At the DFT-r2SCAN level, Fr2LiF3 in C2/m shows an effective mass of electrons of 0.39 mₑ.
At the DFT-r2SCAN level, LaY₂Au₆ in Immm, no. 71 shows an average Bader volume per La atom of 21.8 Å³, an average Bader volume per Y atom of 15.0 Å³ and an average Bader volume per Au atom of 25.9 Å³.
At the DFT-r2SCAN level, NpTiS₃ in Pnma, no. 62 shows a mean energy of the filled sulfur 3p states measured from the Fermi level of -3.91 eV.
At the DFT-r2SCAN level, NiRu₃As₆P₂ in P2/m, no. 10 shows an unscreened free-carrier plasma energy ħω_p of 2.51 eV, a lowest unscreened intraband plasma energy over electric-field directions of 1.63 eV, a position of the lowest plasmon resonance of 22.23 eV, a solar absorptance of an opaque sample of 56 %, a visible light transmission (VLT) through a 10 nm film of 24 % and a hyperbolic spectral bandwidth Δ(ħω) of 0.00 eV.